Computed values

## hydroxylated m-ZrO₂(1̄11) at a bridging OH coverage of 4.5 nm⁻², C atom (in C6H4N3; bonded to N and 2 C; one of 2 alike) of reacted benzotriazole (split into C6H4N3 (on Zr) and H (on O)), at a coverage of 0.75/nm²
PBEsol ΔSCF on r2SCAN+rVV10 geometries results
remark: not checked against measurements; other products may be lower
core-level C 1s binding-energy shift (relative to C bonded to N and 2 C in gaseous benzotriazole, a mean over 2 such atoms): -1.31 eV

## a-InGaO (In:Ga = 3:1), O atom (of those within 4 Å) whose 1s level changes most at an O vacancy (charge 0)
r2SCAN with a full core hole results
remark: such values missed their lab check; a learned potential made the glass; some sites may ionize in a larger cell; some sites aren't minima in HSE06; some sites include a lasting rearrangement of the glass
centroid of the O K-edge absorption (over 528 to 548 eV, with 1 eV broadening, calibrated to ZnO's measured peak, highest of 28 sites): 539.17 eV
scatter (1σ) of the centroid of the O K-edge absorption (over 28 sites): 0.35 eV
centroid of the O K-edge absorption (over 528 to 548 eV, with 1 eV broadening, calibrated to ZnO's measured peak, mean over the 10 sites where it's bonded to 2 In and 1 Ga): 538.35 eV
centroid of the O K-edge absorption (over 528 to 548 eV, with 1 eV broadening, calibrated to ZnO's measured peak, mean over the 3 sites where it's bonded to 2 In and 2 Ga): 538.55 eV
centroid of the O K-edge absorption (over 528 to 548 eV, with 1 eV broadening, calibrated to ZnO's measured peak, mean over the 3 sites where it's bonded to 3 In and 1 Ga): 538.15 eV